According to r2SCAN+rVV10, a free-standing (110) film of 8 cation layers cut from cubic (fluorite, Fm-3m) CeO2 (with 2 HF taken up on each face per 42 Å² cell) (remark: not checked against measurements) has a surface stress f<sub>xx</sub> (x along the 5.43 Å cell edge, tensile > 0) of -0.66 N/m, a surface stress perpendicular to the 5.43 Å cell edge (tensile positive) of 1.27 N/m and an absolute shear surface stress along the 5.43 Å lattice vector of 0.01 N/m.